Q: What does HSE06 give for Si vacancy in Be2GeSiP4 in I-4?
A: The trap level Et − Ev (2+/1+) is 0.17 eV, the trap depth Ec − Et (2+/1+) is 1.41 eV, the trap level Et − Ev (1+/0) is 0.52 eV and the trap depth Ec − Et (1+/0) is 1.06 eV.